Calculated properties

wurtzite AlN (P63mc), S on N's site next to a vacancy of N, charge 0
functional: DFT-r2SCAN
remark: such values missed their lab check
N 1s binding energy shift from the defect-free crystal in the initial-state approximation, for one atom 2.7 Å from the defect centre (lower value of 2 site types at this distance): -0.19 eV
N 1s BE(defective) − BE(pristine), initial state only, single atom, higher-valued of 2 kinds of site at 2.7 Å from the defect centre: 0.03 eV
N 1s XPS binding energy shift from the pristine host (initial-state approximation, one atom 2.8 Å away from the defect center): -0.18 eV
N 1s XPS binding energy shift from the pristine host (initial-state approximation, one atom 3.3 Å away from the defect center): 0.19 eV
N 1s XPS binding energy shift from the pristine host (initial-state approximation, one atom 3.6 Å away from the defect center): -0.31 eV
N 1s XPS binding energy shift from the pristine host (initial-state approximation, one atom 4.0 Å away from the defect center): 0.01 eV

beta-Si3N4 (P63/m), interstitial Au, charge -1
functional: DFT-r2SCAN
remark: such values missed their lab check
mean initial-state N 1s binding energy shift of 3 atoms at 2.6 Å from the defect centre, relative to the pristine crystal: -0.38 eV
mean initial-state N 1s binding energy shift of 6 atoms at 2.9 Å from the defect centre, relative to the pristine crystal: -0.45 eV
mean initial-state N 1s binding energy shift of 3 atoms at 4.4 Å from the defect centre, relative to the pristine crystal: -0.53 eV